{"compound": "Ga₀.₇₅Sc₀.₂₅N (wurtzite), O content 6.25% of anion sites, compensating cation vacancies 2.08% of cation sites", "system": "zero stress, one Ga₃₅Sc₁₂N₄₅O₃ SQS supercell, coherent switching path through the planar layered-hexagonal structure", "method": "LDA", "remark": "the same calculation in r2SCAN+rVV10 missed its lab check; real films switch at far lower fields", "intrinsic E_c from the steepest slope of the path (forward) [MV/cm]": 22.6, "backward-switching intrinsic E_c, from the steepest gradient of the energy–polarization path [MV/cm]": 22.1}
{"compound": "underdense amorphous InGaZnO₄ of density 4.75 g/cm³", "system": "O atom (bonded to 1 In, 1 Ga and 2 Zn; 2.98 Å from the defect) at an O vacancy holding two H (charge 0; as two H on metals; the missing O was bonded to 1 Ga and 2 Zn; nearest metals Ga at 1.8 Å, Zn at 2.0 Å, Zn at 2.8 Å, In at 2.9 Å and Ga at 3.7 Å)", "method": "LAK on r²SCAN geometries", "remark": "such values missed their lab check; a learned potential made the glass", "¹⁷O quadrupolar coupling constant C_Q [MHz]": 1.28}